MnCr2Cl6 (space group P4_2/mmc); r2SCAN+U; average volume per atom 29.6 Å³ per atom
ThMnGeO (space group P4/nmm); r2SCAN+rVV10; average volume per atom 17.5 Å³ per atom